## ZrSiO3 (R-3)
phonons at Γ and the response to a field (r2SCAN+U+rVV10) results
AMSET input static dielectric constant ε$_0$: 13.1
effective polar phonon energy: 77 meV

## olivine-type GeMg$_2$S$_4$
phonons at Γ and the response to a field (r2SCAN+rVV10) results
AMSET input static dielectric constant ε$_0$: 9.1
effective polar phonon energy: 45 meV

## orthorhombic strontium thiogallate (Cccm)
phonons at Γ and the response to a field (r2SCAN) results
AMSET input static dielectric constant ε$_0$: 8.8
effective polar phonon energy: 31 meV

## orthorhombic HgN$_2$Si (Pna2$_1$)
phonons at Γ and the response to a field (r2SCAN) results
AMSET input static dielectric constant ε$_0$: 16.8
effective polar phonon energy: 50 meV

## ScInS3 (Cmc21)
phonons at Γ and the response to a field (r2SCAN+rVV10) results
AMSET input static dielectric constant ε$_0$: 12.2
effective polar phonon energy: 40 meV

## cubic magnesium telluride (F$\bar{4}$3m), temperature: 600, carriers: electrons, doping: 19
phonons at Γ and the response to a field (r2SCAN+rVV10) results
AMSET input static dielectric constant ε$_0$: 7.2
effective polar phonon energy: 36 meV

## triclinic F$_4$SnZn (P$\bar{1}$)
phonons at Γ and the response to a field (r2SCAN+rVV10) results
AMSET input static dielectric constant ε$_0$: 25.3
effective polar phonon energy: 39 meV

## BaHfN2 (P4/nmm)
phonons at Γ and the response to a field (r2SCAN) results
AMSET input static dielectric constant ε$_0$: 27.7
effective polar phonon energy: 42 meV

## rhombohedral Bi$_2$MgTe$_4$ (R$\bar{3}$m)
phonons at Γ and the response to a field (r2SCAN+rVV10) results
AMSET input static dielectric constant ε$_0$: 48.5
effective polar phonon energy: 18 meV

## tetragonal GeLi$_2$PbS$_4$ (I$\bar{4}$2m)
phonons at Γ and the response to a field (r2SCAN+rVV10) results
AMSET input static dielectric constant ε$_0$: 66.0
effective polar phonon energy: 20 meV

## rubidium lanthanum sulfide RbLaS4 (P4/nbm), temperature: 900, bands: hse06, carriers: holes, doping: 19
phonons at Γ and the response to a field (r2SCAN) results
AMSET input static dielectric constant ε$_0$: 9.1
effective polar phonon energy: 23 meV

## zinc-blende AlAs (F-43m)
phonons at Γ and the response to a field (r2SCAN) results
AMSET input static dielectric constant ε$_0$: 10.2
effective polar phonon energy: 49 meV

## orthorhombic AgGaSe$_3$Zn (C222$_1$), temperature: 900, bands: hse06, carriers: electrons, doping: 19
phonons at Γ and the response to a field (r2SCAN) results
AMSET input static dielectric constant ε$_0$: 10.3
effective polar phonon energy: 28 meV

## rhombohedral AsInSeZn (R3m)
phonons at Γ and the response to a field (r2SCAN+rVV10) results
AMSET input static dielectric constant ε$_0$: 12.4
effective polar phonon energy: 27 meV

## paraelectric tin thiohypodiphosphate
phonons at Γ and the response to a field (r2SCAN+rVV10) results
AMSET input static dielectric constant ε$_0$: 45.3
effective polar phonon energy: 19 meV

## orthorhombic antimony telluride (Pnma)
phonons at Γ and the response to a field (r2SCAN+rVV10) results
AMSET input static dielectric constant ε$_0$: 97.1
effective polar phonon energy: 15 meV

## trigonal MgSSeZn (P3m1)
phonons at Γ and the response to a field (r2SCAN+rVV10) results
AMSET input static dielectric constant ε$_0$: 7.7
effective polar phonon energy: 40 meV

## orthorhombic AgBaTe$_3$Y (Cmcm)
phonons at Γ and the response to a field (r2SCAN+rVV10) results
AMSET input static dielectric constant ε$_0$: 15.5
effective polar phonon energy: 18 meV

## tetragonal In$_2$S$_8$Zn$_5$ (I$\bar{4}$m2)
phonons at Γ and the response to a field (r2SCAN) results
AMSET input static dielectric constant ε$_0$: 9.4
effective polar phonon energy: 33 meV

## orthorhombic Nb$_2$Ni$_3$Se$_8$ (Pbam)
phonons at Γ and the response to a field (r2SCAN) results
AMSET input static dielectric constant ε$_0$: 18.1
effective polar phonon energy: 20 meV

## tetragonal MgSe$_4$Zn$_3$ (I$\bar{4}$2m)
phonons at Γ and the response to a field (r2SCAN) results
AMSET input static dielectric constant ε$_0$: 8.7
effective polar phonon energy: 32 meV

## tetragonal Cd$_2$MgSe$_4$Zn (I$\bar{4}$)
phonons at Γ and the response to a field (r2SCAN+rVV10) results
AMSET input static dielectric constant ε$_0$: 8.8
effective polar phonon energy: 28 meV

## monoclinic Ge$_2$S$_2$Te (Cc)
phonons at Γ and the response to a field (r2SCAN+rVV10) results
AMSET input static dielectric constant ε$_0$: 9.4
effective polar phonon energy: 26 meV

## rhombohedral Mg$_4$Se$_5$Zn (R3m)
phonons at Γ and the response to a field (r2SCAN) results
AMSET input static dielectric constant ε$_0$: 7.3
effective polar phonon energy: 38 meV

## Cu2MgSiTe4 (I-42m)
phonons at Γ and the response to a field (r2SCAN+rVV10) results
AMSET input static dielectric constant ε$_0$: 10.7
effective polar phonon energy: 32 meV

## monoclinic Cu$_2$Se$_2$SiTe$_2$Zn (C2)
phonons at Γ and the response to a field (r2SCAN) results
AMSET input static dielectric constant ε$_0$: 11.9
effective polar phonon energy: 26 meV

## tetragonal GeHg$_2$Se$_4$ (I$\bar{4}$)
phonons at Γ and the response to a field (r2SCAN+rVV10) results
AMSET input static dielectric constant ε$_0$: 17.2
effective polar phonon energy: 15 meV

## arsenopyrite-type RuSbTe (P21/c)
phonons at Γ and the response to a field (r2SCAN+rVV10) results
AMSET input static dielectric constant ε$_0$: 26.4
effective polar phonon energy: 30 meV

## monoclinic Bi$_2$CaO$_4$ (C2/m)
phonons at Γ and the response to a field (r2SCAN+rVV10) results
AMSET input static dielectric constant ε$_0$: 26.2
effective polar phonon energy: 49 meV

## tetragonal Cu$_2$GeMgTe$_4$ (I$\bar{4}$2m), temperature: 600, carriers: electrons, doping: 19
phonons at Γ and the response to a field (r2SCAN+rVV10) results
AMSET input static dielectric constant ε$_0$: 13.9
effective polar phonon energy: 28 meV

## orthorhombic silver gallium oxide (Pna2$_1$)
phonons at Γ and the response to a field (r2SCAN) results
AMSET input static dielectric constant ε$_0$: 10.4
effective polar phonon energy: 45 meV

## cubic GeSi$_7$ (P$\bar{4}$3m)
phonons at Γ and the response to a field (r2SCAN+rVV10) results
AMSET input static dielectric constant ε$_0$: 12.0